1. AlMe2Cl adsorbed on Si(111) with one F on each top Si atom, molecular adsorbate, areal density 0.87 nm⁻²: r2SCAN+rVV10 (remark: an idealized termination; at best metastable, as a reacted form is lower in r2SCAN+rVV10) slab deformation energy 0.30 eV, ΔE_def of the adsorbate 0.12 eV, interaction term of the adsorption energy, with adsorbate and surface in their deformed geometries -0.89 eV, nonlocal dispersion contribution to the adsorption energy -0.30 eV
2. Ru(EtCp)2 adsorbed on amorphous InGaZnO4 with 6.9 OH per nm², molecular adsorbate, areal density 0.86 nm⁻²: r2SCAN+rVV10 (remark: one small patch, and a learned potential made the glass; the surface is metastable, as it has a lower form) slab deformation energy 0.12 eV, ΔE_def of the adsorbate 0.07 eV, interaction term of the adsorption energy, with adsorbate and surface in their deformed geometries -1.42 eV, nonlocal dispersion contribution to the adsorption energy -0.71 eV
3. H2O adsorbed on β-Si3N4(0001) with 6.0 Si-H and 6.0 NH per nm², coverage 0.67 per nm², intact: r2SCAN+rVV10 slab deformation energy 0.17 eV, ΔE_def of the adsorbate 0.01 eV, interaction term of the adsorption energy, with adsorbate and surface in their deformed geometries -0.58 eV, nonlocal dispersion contribution to the adsorption energy -0.12 eV, adsorption ΔZPE 0.08 eV, highest harmonic ν̃ of the adsorbate 3852 cm⁻¹
4. (benzene)(1,3-cyclohexadiene)ruthenium adsorbed on α-cristobalite SiO2(101) with 2.4 OSiMe3 and 2.4 OH per nm², molecular adsorbate, areal density 0.61 nm⁻²: r2SCAN+rVV10 (remark: one of several forms of this termination) slab deformation energy 0.02 eV, ΔE_def of the adsorbate 0.01 eV, interaction term of the adsorption energy, with adsorbate and surface in their deformed geometries -0.55 eV, nonlocal dispersion contribution to the adsorption energy -0.39 eV
5. HNEt2 adsorbed on bare Ge(100), with buckled dimers (p(2×2)), molecular adsorbate, areal density 0.78 nm⁻²: r2SCAN+rVV10 slab deformation energy 0.17 eV, ΔE_def of the adsorbate 0.15 eV, interaction term of the adsorption energy, with adsorbate and surface in their deformed geometries -1.95 eV, nonlocal dispersion contribution to the adsorption energy -0.37 eV
6. B2H6 adsorbed on bare Si0.5Ge0.5(100), with buckled dimers (p(2×2)), coverage 0.82 per nm², intact: r2SCAN+rVV10 (remark: one random arrangement of the alloy) slab deformation energy 0.06 eV, ΔE_def of the adsorbate 0.08 eV, interaction term of the adsorption energy, with adsorbate and surface in their deformed geometries -0.55 eV, nonlocal dispersion contribution to the adsorption energy -0.19 eV
7. octafluorocyclobutane adsorbed on 4H-SiC(0001), with one H on each top Si atom, molecular adsorbate, areal density 1.02 nm⁻²: r2SCAN+rVV10 slab deformation energy 0.00 eV, ΔE_def of the adsorbate 0.00 eV, interaction term of the adsorption energy, with adsorbate and surface in their deformed geometries -0.26 eV, nonlocal dispersion contribution to the adsorption energy -0.23 eV
8. HCl adsorbed on aminated monoclinic HfO2(001), with 3.8 bridging NH2 and 3.8 bridging OH per nm², coverage 0.95 per nm², intact: r2SCAN+rVV10 (remark: the surface is metastable, as it has a lower form; at best metastable, as a reacted form is lower in r2SCAN+rVV10) slab deformation energy 0.07 eV, ΔE_def of the adsorbate 0.04 eV, interaction term of the adsorption energy, with adsorbate and surface in their deformed geometries -0.45 eV, nonlocal dispersion contribution to the adsorption energy -0.12 eV, adsorption ΔZPE 0.06 eV, highest harmonic ν̃ of the adsorbate 2310 cm⁻¹
9. Ti(OMe)4 adsorbed on bare Rh(111), coverage 1.01 per nm², intact: r2SCAN+rVV10 slab deformation energy 0.20 eV, ΔE_def of the adsorbate 2.61 eV, interaction term of the adsorption energy, with adsorbate and surface in their deformed geometries -5.33 eV, nonlocal dispersion contribution to the adsorption energy -1.01 eV
10. tBuOH adsorbed on hydroxylated α-Al2O3(0001), with 15.3 bridging OH per nm², molecular adsorbate, areal density 0.73 nm⁻²: r2SCAN+rVV10 slab deformation energy 0.08 eV, ΔE_def of the adsorbate 0.04 eV, interaction term of the adsorption energy, with adsorbate and surface in their deformed geometries -0.98 eV, nonlocal dispersion contribution to the adsorption energy -0.27 eV
11. SiH(NMe2)3 adsorbed on bare NiAl(110), molecular adsorbate, areal density 1.08 nm⁻²: r2SCAN+rVV10 (remark: at best metastable, as a reacted form is lower in r2SCAN+rVV10) slab deformation energy 0.22 eV, ΔE_def of the adsorbate 0.75 eV, interaction term of the adsorption energy, with adsorbate and surface in their deformed geometries -2.04 eV, nonlocal dispersion contribution to the adsorption energy -0.73 eV
12. ZrCl4 adsorbed on TiN(111) with a full monolayer of NH at the next N lattice sites, molecular adsorbate, areal density 1.08 nm⁻²: r2SCAN+rVV10 (remark: an idealized termination) slab deformation energy 1.03 eV, ΔE_def of the adsorbate 3.21 eV, interaction term of the adsorption energy, with adsorbate and surface in their deformed geometries -5.97 eV, nonlocal dispersion contribution to the adsorption energy -0.67 eV, adsorption ΔZPE 0.02 eV, highest harmonic ν̃ of the adsorbate 306 cm⁻¹
13. HfI4 on the clean Ta-terminated (0001) surface of θ-TaN, molecular adsorbate, areal density 1.12 nm⁻²: r2SCAN+rVV10 (remark: partly dissociated, with a bond stretched by over 18%; the surface is metastable, as it has a lower form) slab deformation energy 0.24 eV, ΔE_def of the adsorbate 4.76 eV, interaction term of the adsorption energy, with adsorbate and surface in their deformed geometries -11.19 eV, nonlocal dispersion contribution to the adsorption energy -1.34 eV, adsorption ΔZPE 0.02 eV, highest harmonic ν̃ of the adsorbate 211 cm⁻¹
14. CNMe adsorbed on bare Cu(111), molecular adsorbate, areal density 1.14 nm⁻²: r2SCAN+rVV10 slab deformation energy 0.04 eV, ΔE_def of the adsorbate 0.34 eV, interaction term of the adsorption energy, with adsorbate and surface in their deformed geometries -1.84 eV, nonlocal dispersion contribution to the adsorption energy -0.26 eV, adsorption ΔZPE 0.01 eV, highest harmonic ν̃ of the adsorbate 3102 cm⁻¹
15. GaMe3 adsorbed on a free monolayer of MoS2, molecular adsorbate, areal density 0.72 nm⁻²: r2SCAN+rVV10 slab deformation energy 0.00 eV, ΔE_def of the adsorbate 0.04 eV, interaction term of the adsorption energy, with adsorbate and surface in their deformed geometries -0.53 eV, nonlocal dispersion contribution to the adsorption energy -0.34 eV
16. MeSH adsorbed on bare W(110), molecular adsorbate, areal density 0.88 nm⁻²: r2SCAN+rVV10 (remark: at best metastable, as a reacted form is lower in r2SCAN+rVV10) slab deformation energy 0.11 eV, ΔE_def of the adsorbate 0.02 eV, interaction term of the adsorption energy, with adsorbate and surface in their deformed geometries -2.02 eV, nonlocal dispersion contribution to the adsorption energy -0.34 eV, adsorption ΔZPE 0.05 eV, highest harmonic ν̃ of the adsorbate 3147 cm⁻¹